DFT results

Calculations on thermal Ru ALD on Ru(0001) (Ru(C₆H₆)(CHD)/purge/CH₃CH₂I/purge/H₂/purge) (doses: 10 Pa for 2 s then 100 Pa for 10 s then 100 Pa for 10 s, with 5 s purges, chd: 1,3-cyclohexadiene) with a mean-field microkinetic model on optB88-vdW//rev-vdW-DF2 (worse than guessing on published processes) (remark: this model missed its lab check; the model has no sink for the precursor's carbon, so any that stays limits growth; self-limited growth, with solid C favoured; growth that counts as self-limited may still rise with the dose) yield a net number of Ru atoms deposited per unit area per cycle at 400 °C of 0.38 atoms/nm².